{"compound": "AlAuV2", "space_group": "P4/mmm, #123", "method": "DFT (r2SCAN)", "magnetization M [μB/atom]": 0.0}
{"compound": "CrCdF6", "space_group": "R-3, #148", "method": "r2SCAN+U", "magnetization M [μB/atom]": 0.2}
{"compound": "NpHgK2O6", "space_group": "C2/m, #12", "method": "DFT (r2SCAN)", "magnetization M [μB/atom]": 0.1}
{"compound": "NpIn2TlCl6", "space_group": "C2/m, #12", "method": "r2SCAN+U", "magnetization M [μB/atom]": 0.4}
{"compound": "FeScGe2", "space_group": "Pbam, #55", "method": "DFT (r2SCAN)", "magnetization M [μB/atom]": 0.0}
{"compound": "MnRh2Si", "space_group": "P4/mmm, #123", "method": "DFT (r2SCAN)", "magnetization M [μB/atom]": 0.0}
{"compound": "HfCr2MgS6", "space_group": "R3, #146", "method": "DFT (r2SCAN)", "magnetization M [μB/atom]": 0.6}
{"compound": "Bi3Ca2Sr3", "space_group": "P63/mcm, #193", "method": "r2SCAN+rVV10", "magnetization M [μB/atom]": 0.1}
{"compound": "V3TiS8", "space_group": "P63mc, #186", "method": "DFT (r2SCAN)", "magnetization M [μB/atom]": 0.2}
{"compound": "Ni21Lu2B6", "space_group": "Fm-3m, #225", "method": "DFT (r2SCAN)", "magnetization M [μB/atom]": 0.0}
{"compound": "Eu2CN2F2", "space_group": "P-3m1, #164", "method": "DFT (r2SCAN)", "magnetization M [μB/atom]": 2.0}
{"compound": "bastnäsite (CeCO3F)", "method": "r2SCAN+U", "magnetization M [μB/atom]": 0.2}
{"compound": "Ba2NpO10P2", "space_group": "C2/m, #12", "method": "DFT (r2SCAN)", "magnetization M [μB/atom]": 0.1}
{"compound": "Ce2CS", "space_group": "R-3m, #166", "method": "DFT (r2SCAN)", "magnetization M [μB/atom]": 0.0}
{"compound": "Ni2Ce3B2N3", "space_group": "I4/mmm, #139", "method": "DFT (r2SCAN)", "magnetization M [μB/atom]": 0.2}
{"compound": "Ta2NiBa3O9", "space_group": "P-3m1, #164", "method": "r2SCAN+U", "magnetization M [μB/atom]": 0.0}
{"compound": "PdF2", "space_group": "P21/c, #14", "method": "r2SCAN+rVV10", "magnetization M [μB/atom]": 0.0}
{"compound": "SnFeTl2Cl6", "space_group": "P-1, #2", "method": "r2SCAN+U+rVV10", "magnetization M [μB/atom]": 0.0}
{"compound": "YPa2O6", "space_group": "Immm", "method": "DFT (r2SCAN)", "magnetization M [μB/atom]": 0.1}
{"compound": "UAgLi2Br8", "space_group": "P-1, #2", "method": "r2SCAN+U", "magnetization M [μB/atom]": 0.0}
{"compound": "NbCo4Ga", "space_group": "F-43m", "method": "DFT (r2SCAN)", "magnetization M [μB/atom]": 1.0}
{"compound": "EuTiB2O6", "space_group": "R-3, #148", "method": "DFT (r2SCAN)", "magnetization M [μB/atom]": 0.7}
{"compound": "PaScI6", "space_group": "C2/m, #12", "method": "r2SCAN+rVV10", "magnetization M [μB/atom]": 0.0}
{"compound": "VZnSn4", "space_group": "P4/mcc", "method": "DFT (r2SCAN)", "magnetization M [μB/atom]": 0.0}